compound  case  functional  remark  result
monoclinic hafnium(IV) oxide  magnesium–copper defect pair (Mg_{Hf}–Cuᵢ), charge 0, spin 1/2, about C1 symmetry, nucleus: Mg with 6 O at 2.01 to 2.33 Å and 1 Cu at 2.46 Å, part of the defect, 2.46 Å from the atom with the most spin  HSE06  -  ²⁵Mg nuclear quadrupole coupling constant 4.90 MHz; EFG asymmetry (V_xx − V_yy)/V_zz 0.46; local spin population from Voronoi analysis -0.003 electrons
MgO (magnesium monoxide)  titanium atom occupying a magnesium lattice site, charge +1, spin 1/2, about D4h symmetry, nucleus: Mg with 6 O at 2.08 to 2.13 Å, 3.0 Å from the atom with the most spin, mean of 4 alike  PBEsol on HSE06 geometries  -  ²⁵Mg nuclear quadrupole coupling constant -0.77 MHz; local spin population from Voronoi analysis 0.004 electrons
4H-carborundum  magnesium–silicon defect pair (Mg_{Si}–Si_{C}), 4H polytype, charge +1, spin 1/2, on the hexagonal site of Si and the quasi-cubic site of C, about Cs symmetry, nucleus: Mg with 6 C at 1.97 to 2.59 Å and 5 Si at 2.32 to 2.54 Å, part of the defect, 2.46 Å from the atom with the most spin  r2SCAN on HSE06 geometries  this charge is never the stable one  ²⁵Mg nuclear quadrupole coupling constant -10.3 MHz; local spin population from Voronoi analysis 0.004 electrons